1. gaseous GeCl2(NMe2), name: dichloro(dimethylamido)germanium: ωB97X-D3(BJ) Ge–Cl distance (center to ligand) 2.168 Å, Ge–N distance 1.833 Å, Cl–Ge–Cl angle 107 degrees, Cl-Ge-N bond angle 105 degrees
2. gaseous GeCl(OH)3⁺, doublet, cation of: chlorotrihydroxygermane: ωB97X-D3(BJ) Ge–Cl distance 2.173 Å, shortest distance from the central germanium atom to a ligand oxygen atom 1.706 Å, longest Ge(center)–O(ligand) distance 1.829 Å, smallest Cl–Ge–O bond angle 74 degrees, max. bond angle Cl-Ge-O 118 degrees, θ_min(O–Ge–O) 111 degrees
3. second intermediate in the aqueous cleavage of the Ge-Cl bond of Ge(OH)3-Cl by H3PO4, 3 further explicit waters, etchant at 1 mol/L, associative path; at this point: adduct: B3LYP-D4/C-PCM length of the Ge–Cl bond to the leaving group 2.342 Å
4. gaseous GeCl2(NCMe)⁺, doublet, cation of: (acetonitrile)dichlorogermanium: ωB97X-D3(BJ) Ge–Cl distance (center to ligand) 2.099 Å, Ge–N distance 1.982 Å, Cl–Ge–Cl angle 115 degrees, Cl-Ge-N bond angle 101 degrees
5. gaseous GeCl(OH)3, name: chlorotrihydroxygermane: ωB97X-D3(BJ) Ge–Cl distance 2.141 Å, Ge–O distance (center to ligand) 1.748 Å, Cl-Ge-O bond angle 110 degrees, O–Ge–O angle 109 degrees
6. gaseous GeCl2(OH)⁺, singlet, cation of: dichloro(hydroxo)germanium: ωB97X-D3(BJ) Ge–Cl distance (center to ligand) 2.041 Å, Ge–O distance 1.696 Å, Cl–Ge–Cl angle 122 degrees, smallest Cl–Ge–O bond angle 116 degrees, max. bond angle Cl-Ge-O 122 degrees
7. gaseous GeCl2I⁺, singlet, cation of: dichloroiodogermyl radical: ωB97X-D3(BJ) Ge–Cl distance (center to ligand) 2.051 Å, Ge–I distance 2.368 Å, Cl–Ge–Cl angle 116 degrees, Cl-Ge-I bond angle 122 degrees
8. gaseous GeCl3(NHtBu)⁺, doublet, cation of: (tert-butylamino)trichlorogermane: ωB97X-D3(BJ) (remark: the ion is at best metastable) Ge–Cl distance (center to ligand) 2.086 Å, Ge–N distance 1.933 Å, θ_min(Cl–Ge–Cl) 113 degrees, largest angle subtended at Ge by two Cl atoms 114 degrees, smallest Cl–Ge–N bond angle 101 degrees, max. bond angle Cl-Ge-N 106 degrees
9. gaseous GeCl2(NH2)2: PBE0-D3(BJ) r(Ge-Cl) between the central atom and the ligand 2.148 Å, r(Ge-N) between the central atom and the ligand 1.799 Å, central Ge atomic charge from intrinsic atomic orbitals 1.23 e, central-atom Ge charge from Bader charge analysis 2.10 e
10. gaseous GeCl4(AsH3): PBE0-D3(BJ) r(Ge-Cl) between the central atom and the ligand 2.112 Å, r(Ge-As) between the central atom and the ligand 4.136 Å, central Ge atomic charge from intrinsic atomic orbitals 1.03 e, central-atom Ge charge from Bader charge analysis 1.99 e
11. the first transition state in the aqueous cleavage of the Ge-Cl bond of Ge(OH)3-Cl by OH⁻, 3 further explicit waters, etchant at 1 mol/L, associative path; at this point: Ge-O forms: B3LYP-D4/C-PCM length of the Ge–Cl bond to the leaving group 2.278 Å, imaginary frequency (absolute value) 55 1/cm, forming Ge–O bond distance 2.558 Å, angle θ between the incipient bond and the bond to the leaving group (LG) 170 degrees
12. gaseous GeCl2(py), py: pyridine: PBE0-D3(BJ) r(Ge-Cl) between the central atom and the ligand 2.244 Å, r(Ge-N) between the central atom and the ligand 2.157 Å, central Ge atomic charge from intrinsic atomic orbitals 0.51 e, central-atom Ge charge from Bader charge analysis 1.13 e